First-principles data

With WC, we obtain for the neutral chlorine vacancy (V_Cl) in Cs2PtCl2Br2 in Pmm2 (28-atom cell) a M_tot per cell of 1 μB and a maximum atom-resolved spin moment of 0.662 μB.
Calculations on the (11-20) surface of CsRbPtC2 in P3m1 (5.5 Å film) with HSE06 yield an EA of 0.54 eV.